* an O vacancy in amorphous InGaZnO4 of low density (4.75 g/cm³), 168-atom sample no. 6: HISS + transition-state theory with r2SCAN prefactors (remark: a learned potential made the glass; not checked against measurements) log10 of the defect's diffusivity in cm²/s (charge +2, at 100 °C) -28.4, log10 of the defect's diffusivity in cm²/s (charge +2, at 200 °C) -22.5, log10 of the defect's diffusivity in cm²/s (charge +2, at 300 °C) -18.7, log10 of the defect's diffusivity in cm²/s (charge +2, at 400 °C) -16.0